Q: What does r2SCAN+rVV10 give for Ru2Ge (Pnma)?
A: The total magnetic moment per atom is 0.00 μB/atom.

Task: estimate the r²SCAN result for pyrite platinum diphosphide.
Answer: total magnetic moment per atom 0.00 μB/atom

Task: estimate the r²SCAN result for NiCo2S4 (Fd-3m).
Answer: total magnetic moment per atom 0.00 μB/atom

Q: What does r2SCAN+U give for La2CoAl2O7 (#113)?
A: The total magnetic moment per atom is 0.00 μB/atom.

Task: estimate the r2SCAN+U result for FeOsO4 (#12).
Answer: total magnetic moment per atom 0.00 μB/atom

Q: What does r²SCAN give for ScCo4Zn (#216)?
A: The total magnetic moment per atom is 0.98 μB/atom.

Q: What does HSE give for Li5AsS4Br2 (#38)?
A: The total magnetic moment per atom is 0.00 μB/atom.

Q: What does r²SCAN give for CsTi2Te3 (#123) (remark: the magnetic order is undecided)?
A: The total magnetic moment per atom is 0.50 μB/atom.

Q: What does r2SCAN+rVV10 give for KTl2HgI5 (#36)?
A: The total magnetic moment per atom is 0.00 μB/atom.

Task: estimate the r²SCAN result for Fe2As (diiron arsenide) (#38).
Answer: total magnetic moment per atom 0.60 μB/atom

Q: What does r2SCAN+rVV10 give for Mn2SiSe4 olivine?
A: The total magnetic moment per atom is 0.00 μB/atom.

Q: What does r2SCAN+rVV10 give for orthorhombic barium hydride?
A: The total magnetic moment per atom is 0.00 μB/atom.

Task: estimate the r2SCAN+U result for KPbFe2O3F3 (Pmc21).
Answer: total magnetic moment per atom 0.00 μB/atom

Q: What does r²SCAN give for CdPd3O4 (#223)?
A: The total magnetic moment per atom is 0.00 μB/atom.

Q: What does r2SCAN+U give for AgMnF3 (#160)?
A: The total magnetic moment per atom is 0.00 μB/atom.

Task: estimate the r²SCAN result for KCaMoS3 (#12).
Answer: total magnetic moment per atom 0.00 μB/atom

Task: estimate the r²SCAN result for TlCl (thallium chloride) (#194).
Answer: total magnetic moment per atom 0.00 μB/atom

Q: What does r2SCAN+rVV10 give for RuBr2Cl2 (Cmmm)?
A: The total magnetic moment per atom is 0.00 μB/atom.

Q: What does r²SCAN give for RbVMo2O8 (#164) (remark: the magnetic order is undecided)?
A: The total magnetic moment per atom is 0.17 μB/atom.

Task: estimate the r²SCAN result for ThUN2 (I41/amd).
Answer: total magnetic moment per atom 0.00 μB/atom

Q: What does r²SCAN give for Sc5Ga3 (#140)?
A: The total magnetic moment per atom is 0.11 μB/atom.

Task: estimate the r²SCAN result for CsAgC2 (#123).
Answer: total magnetic moment per atom 0.00 μB/atom

Q: What does r²SCAN give for Mg2HgF6 (Pmn21)?
A: The total magnetic moment per atom is 0.00 μB/atom.

Q: What does r²SCAN give for K2Cu3Te3 (#129)?
A: The total magnetic moment per atom is 0.00 μB/atom.